Calculated properties

a shorted capacitor of wurtzite Zn0.67Mg0.33O (0001) between Ti(0001) electrodes, 8 cation planes thick, ordered alloy with zigzag chains of the rarer cation, hcp Ti strained to fit the film, single domain, planes counted from the interface that the polarization points away from / r²SCAN+rVV10 (remark: not checked against measurements; an electrode reconstructed; an interface reacted) / mean cation Bader charge in cation plane 7: 1.11 e / mean cation Bader charge in cation plane 8: -0.16 e